{"compound": "Ba2Co(AsO4)2", "space_group": "P-1, no. 2", "system": "at 300 K", "method": "r²SCAN+U", "lattice thermal conductivity (κ_l) along [100] [W m-1 K-1]": 2.4, "LTC along the b-axis [W m-1 K-1]": 1.8, "κ_L along c [W m-1 K-1]": 1.7}
{"compound": "La2ReO5", "space_group": "I4/m, no. 87", "system": "at 600 K", "method": "r2SCAN meta-GGA", "lattice thermal conductivity (κ_l) along [100] [W m-1 K-1]": 3.2, "LTC along the b-axis [W m-1 K-1]": 3.2, "κ_L along c [W m-1 K-1]": 3.2}
{"compound": "Ba2ZnS3", "space_group": "Pnma", "system": "at 600 K", "method": "r²SCAN+rVV10", "lattice component of thermal conductivity (κ_l) [W m-1 K-1]": 1.2, "lattice thermal conductivity κ_pure of isotopically pure material [W m-1 K-1]": 1.2, "lattice thermal conductivity of a polycrystal with 100 nm grains [W m-1 K-1]": 0.94, "lattice heat diffusivity [mm²/s]": 0.75, "constant-volume heat capacity [MJ/(m³ K)]": 1.54, "heat-capacity-weighted anharmonic linewidth-to-frequency ratio in percent": 4.8}
{"compound": "Sr3Al2P4", "space_group": "C2/c, no. 15", "system": "at 300 K", "method": "r2SCAN meta-GGA", "lattice thermal conductivity (κ_l) along [100] [W m-1 K-1]": 2.7, "LTC along the b-axis [W m-1 K-1]": 2.7, "κ_L along c [W m-1 K-1]": 2.3}
{"compound": "MgRuO4", "space_group": "P2/c, no. 13", "system": "at 600 K", "method": "r2SCAN meta-GGA", "lattice component of thermal conductivity (κ_l) [W m-1 K-1]": 4.1, "lattice thermal conductivity κ_pure of isotopically pure material [W m-1 K-1]": 4.1, "lattice thermal conductivity of a polycrystal with 100 nm grains [W m-1 K-1]": 3.5, "lattice heat diffusivity [mm²/s]": 1.1, "constant-volume heat capacity [MJ/(m³ K)]": 3.55, "heat-capacity-weighted anharmonic linewidth-to-frequency ratio in percent": 4.5}
{"compound": "Y2MnPdO6", "space_group": "P21/c, no. 14", "system": "at 600 K", "method": "r²SCAN+U", "lattice component of thermal conductivity (κ_l) [W m-1 K-1]": 2.5, "lattice thermal conductivity κ_pure of isotopically pure material [W m-1 K-1]": 2.5, "lattice thermal conductivity of a polycrystal with 100 nm grains [W m-1 K-1]": 2.1, "lattice heat diffusivity [mm²/s]": 0.74, "constant-volume heat capacity [MJ/(m³ K)]": 3.38, "heat-capacity-weighted anharmonic linewidth-to-frequency ratio in percent": 4.8}
{"compound": "CoPtF6", "space_group": "R-3, no. 148", "system": "at 600 K", "method": "r²SCAN+U", "lattice component of thermal conductivity (κ_l) [W m-1 K-1]": 4.3, "lattice thermal conductivity κ_pure of isotopically pure material [W m-1 K-1]": 4.3, "lattice thermal conductivity of a polycrystal with 100 nm grains [W m-1 K-1]": 3.6, "lattice heat diffusivity [mm²/s]": 1.4, "constant-volume heat capacity [MJ/(m³ K)]": 3.17, "heat-capacity-weighted anharmonic linewidth-to-frequency ratio in percent": 5.6}
{"compound": "ordered NiGe0.75Si0.25", "space_group": "P21/m, no. 11", "system": "at 600 K", "method": "r2SCAN meta-GGA", "remark": "metallic, and in good metals electrons carry most of the heat; by PBEsol, their part is 69 W/(m K) at 300 K; the lattice part leaves out scattering by electrons, so may be too high", "lattice component of thermal conductivity (κ_l) [W m-1 K-1]": 3.1, "lattice thermal conductivity κ_pure of isotopically pure material [W m-1 K-1]": 3.2, "lattice thermal conductivity of a polycrystal with 100 nm grains [W m-1 K-1]": 2.6, "lattice heat diffusivity [mm²/s]": 1.0, "constant-volume heat capacity [MJ/(m³ K)]": 3.13, "heat-capacity-weighted anharmonic linewidth-to-frequency ratio in percent": 3.0}
{"compound": "K4CdCl6", "space_group": "R-3c", "system": "at 300 K", "method": "r²SCAN+rVV10", "lattice thermal conductivity (κ_l) along [100] [W m-1 K-1]": 0.60, "LTC along the b-axis [W m-1 K-1]": 0.60, "κ_L along c [W m-1 K-1]": 0.84}
{"compound": "Cu6GeWS8", "space_group": "P63mc, no. 186", "system": "at 300 K", "method": "r2SCAN meta-GGA", "lattice component of thermal conductivity (κ_l) [W m-1 K-1]": 6.0, "lattice thermal conductivity κ_pure of isotopically pure material [W m-1 K-1]": 6.1, "lattice thermal conductivity of a polycrystal with 100 nm grains [W m-1 K-1]": 2.4, "lattice heat diffusivity [mm²/s]": 3.0, "constant-volume heat capacity [MJ/(m³ K)]": 1.98, "heat-capacity-weighted anharmonic linewidth-to-frequency ratio in percent": 2.4}
{"compound": "RbAg2FeV2O8", "space_group": "P-3, no. 147", "system": "at 300 K", "method": "r²SCAN+U", "lattice thermal conductivity (κ_l) along [100] [W m-1 K-1]": 1.9, "LTC along the b-axis [W m-1 K-1]": 1.9, "κ_L along c [W m-1 K-1]": 1.2}
{"compound": "Ba2Zr3S8", "space_group": "C2/m, no. 12", "system": "at 300 K", "method": "r²SCAN+rVV10", "lattice component of thermal conductivity (κ_l) [W m-1 K-1]": 2.5, "lattice thermal conductivity κ_pure of isotopically pure material [W m-1 K-1]": 2.5, "lattice thermal conductivity of a polycrystal with 100 nm grains [W m-1 K-1]": 1.6, "lattice heat diffusivity [mm²/s]": 1.8, "constant-volume heat capacity [MJ/(m³ K)]": 1.39, "heat-capacity-weighted anharmonic linewidth-to-frequency ratio in percent": 2.8}
{"compound": "Cu2CdGeTeS3", "space_group": "Cm, no. 8", "system": "at 300 K", "method": "r2SCAN meta-GGA", "lattice thermal conductivity (κ_l) along [100] [W m-1 K-1]": 3.9, "LTC along the b-axis [W m-1 K-1]": 3.6, "κ_L along c [W m-1 K-1]": 3.4}
{"compound": "Ba4P2S", "space_group": "Fd-3m, no. 227", "system": "at 300 K", "method": "r²SCAN+rVV10", "lattice component of thermal conductivity (κ_l) [W m-1 K-1]": 2.3, "lattice thermal conductivity κ_pure of isotopically pure material [W m-1 K-1]": 2.3, "lattice thermal conductivity of a polycrystal with 100 nm grains [W m-1 K-1]": 1.7, "lattice heat diffusivity [mm²/s]": 2.3, "constant-volume heat capacity [MJ/(m³ K)]": 0.96, "heat-capacity-weighted anharmonic linewidth-to-frequency ratio in percent": 2.7}
{"compound": "KAsO2", "space_group": "Pbcm, no. 57", "system": "at 300 K", "method": "r2SCAN meta-GGA", "lattice component of thermal conductivity (κ_l) [W m-1 K-1]": 2.5, "lattice thermal conductivity κ_pure of isotopically pure material [W m-1 K-1]": 2.5, "lattice thermal conductivity of a polycrystal with 100 nm grains [W m-1 K-1]": 2.1, "lattice heat diffusivity [mm²/s]": 1.3, "constant-volume heat capacity [MJ/(m³ K)]": 1.89, "heat-capacity-weighted anharmonic linewidth-to-frequency ratio in percent": 4.7}
{"compound": "Sr2Mn3O8", "space_group": "C2/m, no. 12", "system": "at 300 K", "method": "r²SCAN+U", "lattice component of thermal conductivity (κ_l) [W m-1 K-1]": 12, "lattice thermal conductivity κ_pure of isotopically pure material [W m-1 K-1]": 12, "lattice thermal conductivity of a polycrystal with 100 nm grains [W m-1 K-1]": 6.7, "lattice heat diffusivity [mm²/s]": 4.7, "constant-volume heat capacity [MJ/(m³ K)]": 2.48, "heat-capacity-weighted anharmonic linewidth-to-frequency ratio in percent": 1.0}
{"compound": "HoTaO4", "space_group": "P2/c, no. 13", "system": "at 600 K", "method": "r2SCAN meta-GGA", "lattice thermal conductivity (κ_l) along [100] [W m-1 K-1]": 4.0, "LTC along the b-axis [W m-1 K-1]": 2.6, "κ_L along c [W m-1 K-1]": 4.0}
{"compound": "mackinawite (FeS)", "system": "at 300 K", "lab value": "FeS (phase not stated): thermal conductivity 1.05 W/(m K)", "method": "r²SCAN+rVV10", "lattice component of thermal conductivity (κ_l) [W m-1 K-1]": 10, "lattice thermal conductivity κ_pure of isotopically pure material [W m-1 K-1]": 11, "lattice thermal conductivity of a polycrystal with 100 nm grains [W m-1 K-1]": 6.7, "lattice heat diffusivity [mm²/s]": 5.2, "constant-volume heat capacity [MJ/(m³ K)]": 2.01, "heat-capacity-weighted anharmonic linewidth-to-frequency ratio in percent": 1.1}
{"compound": "stannite Cu2ZnGeSe4", "space_group": "I-42m", "system": "at 300 K", "lab value": "Cu2ZnGeSe4 (phase not stated): thermal conductivity 3.21 W/(m K) (300 K)", "method": "r2SCAN meta-GGA", "lattice component of thermal conductivity (κ_l) [W m-1 K-1]": 7.0, "lattice thermal conductivity κ_pure of isotopically pure material [W m-1 K-1]": 7.1, "lattice thermal conductivity of a polycrystal with 100 nm grains [W m-1 K-1]": 3.0, "lattice heat diffusivity [mm²/s]": 3.9, "constant-volume heat capacity [MJ/(m³ K)]": 1.81, "heat-capacity-weighted anharmonic linewidth-to-frequency ratio in percent": 2.3}
{"compound": "Bi2Te2S", "space_group": "P21/m", "system": "at 300 K", "method": "r²SCAN+rVV10", "lattice component of thermal conductivity (κ_l) [W m-1 K-1]": 0.76, "lattice thermal conductivity κ_pure of isotopically pure material [W m-1 K-1]": 0.76, "lattice thermal conductivity of a polycrystal with 100 nm grains [W m-1 K-1]": 0.70, "lattice heat diffusivity [mm²/s]": 0.61, "constant-volume heat capacity [MJ/(m³ K)]": 1.25, "heat-capacity-weighted anharmonic linewidth-to-frequency ratio in percent": 5.4}
{"compound": "BaAgScTe3", "space_group": "Cmcm, no. 63", "system": "at 300 K", "method": "r²SCAN+rVV10", "lattice thermal conductivity (κ_l) along [100] [W m-1 K-1]": 1.8, "LTC along the b-axis [W m-1 K-1]": 0.94, "κ_L along c [W m-1 K-1]": 1.1}
{"compound": "Al2BiAs", "space_group": "I-42d, no. 122", "system": "at 300 K", "method": "r²SCAN+rVV10", "lattice thermal conductivity (κ_l) along [100] [W m-1 K-1]": 20, "LTC along the b-axis [W m-1 K-1]": 20, "κ_L along c [W m-1 K-1]": 17}
{"compound": "Cu2ZnSiSe4", "space_group": "I-42m", "system": "at 600 K", "method": "r2SCAN meta-GGA", "lattice thermal conductivity (κ_l) along [100] [W m-1 K-1]": 2.6, "LTC along the b-axis [W m-1 K-1]": 2.6, "κ_L along c [W m-1 K-1]": 2.4}
{"compound": "Al2WO6", "space_group": "P42/mnm, no. 136", "system": "at 300 K", "method": "r2SCAN meta-GGA", "lattice component of thermal conductivity (κ_l) [W m-1 K-1]": 14, "lattice thermal conductivity κ_pure of isotopically pure material [W m-1 K-1]": 14, "lattice thermal conductivity of a polycrystal with 100 nm grains [W m-1 K-1]": 8.2, "lattice heat diffusivity [mm²/s]": 4.7, "constant-volume heat capacity [MJ/(m³ K)]": 2.93, "heat-capacity-weighted anharmonic linewidth-to-frequency ratio in percent": 1.5}
{"compound": "MnAs2O4", "space_group": "P42/mbc, no. 135", "system": "at 600 K", "method": "r²SCAN+U", "lattice component of thermal conductivity (κ_l) [W m-1 K-1]": 2.0, "lattice thermal conductivity κ_pure of isotopically pure material [W m-1 K-1]": 2.0, "lattice thermal conductivity of a polycrystal with 100 nm grains [W m-1 K-1]": 1.8, "lattice heat diffusivity [mm²/s]": 0.78, "constant-volume heat capacity [MJ/(m³ K)]": 2.55, "heat-capacity-weighted anharmonic linewidth-to-frequency ratio in percent": 6.1}
{"compound": "Ge3N4", "space_group": "P31c, no. 159", "system": "at 300 K", "method": "r2SCAN meta-GGA", "lattice component of thermal conductivity (κ_l) [W m-1 K-1]": 45, "lattice thermal conductivity κ_pure of isotopically pure material [W m-1 K-1]": 49, "lattice thermal conductivity of a polycrystal with 100 nm grains [W m-1 K-1]": 14, "lattice heat diffusivity [mm²/s]": 21, "constant-volume heat capacity [MJ/(m³ K)]": 2.19, "heat-capacity-weighted anharmonic linewidth-to-frequency ratio in percent": 0.21}
{"compound": "BaAu2SiS4", "space_group": "I222, no. 23", "system": "at 600 K", "method": "r²SCAN+rVV10", "lattice thermal conductivity (κ_l) along [100] [W m-1 K-1]": 1.3, "LTC along the b-axis [W m-1 K-1]": 0.39, "κ_L along c [W m-1 K-1]": 0.70}
{"compound": "WMoTeSeS2", "space_group": "P3m1, no. 156", "system": "at 300 K", "method": "r²SCAN+rVV10", "remark": "metallic, and in good metals electrons carry most of the heat; the lattice part leaves out scattering by electrons, so may be too high", "lattice component of thermal conductivity (κ_l) [W m-1 K-1]": 43, "lattice thermal conductivity κ_pure of isotopically pure material [W m-1 K-1]": 49, "lattice thermal conductivity of a polycrystal with 100 nm grains [W m-1 K-1]": 17, "lattice heat diffusivity [mm²/s]": 23, "constant-volume heat capacity [MJ/(m³ K)]": 1.82, "heat-capacity-weighted anharmonic linewidth-to-frequency ratio in percent": 0.26}
{"compound": "IrSF", "space_group": "R3m, no. 160", "system": "at 300 K", "method": "r²SCAN+rVV10", "lattice component of thermal conductivity (κ_l) [W m-1 K-1]": 32, "lattice thermal conductivity κ_pure of isotopically pure material [W m-1 K-1]": 32, "lattice thermal conductivity of a polycrystal with 100 nm grains [W m-1 K-1]": 15, "lattice heat diffusivity [mm²/s]": 14, "constant-volume heat capacity [MJ/(m³ K)]": 2.26, "heat-capacity-weighted anharmonic linewidth-to-frequency ratio in percent": 1.2}
{"compound": "MgCoSiO4", "space_group": "Pnma", "system": "at 300 K", "method": "r²SCAN+U", "lattice thermal conductivity (κ_l) along [100] [W m-1 K-1]": 4.6, "LTC along the b-axis [W m-1 K-1]": 7.8, "κ_L along c [W m-1 K-1]": 8.3}
{"compound": "In2TeSe4", "space_group": "I4/m, no. 87", "system": "at 600 K", "method": "r²SCAN+rVV10", "lattice component of thermal conductivity (κ_l) [W m-1 K-1]": 1.6, "lattice thermal conductivity κ_pure of isotopically pure material [W m-1 K-1]": 1.6, "lattice thermal conductivity of a polycrystal with 100 nm grains [W m-1 K-1]": 1.2, "lattice heat diffusivity [mm²/s]": 1.1, "constant-volume heat capacity [MJ/(m³ K)]": 1.44, "heat-capacity-weighted anharmonic linewidth-to-frequency ratio in percent": 4.5}
{"compound": "SmSnF7", "space_group": "P21/c", "system": "at 300 K", "method": "r2SCAN meta-GGA", "lattice thermal conductivity (κ_l) along [100] [W m-1 K-1]": 2.1, "LTC along the b-axis [W m-1 K-1]": 2.2, "κ_L along c [W m-1 K-1]": 2.3}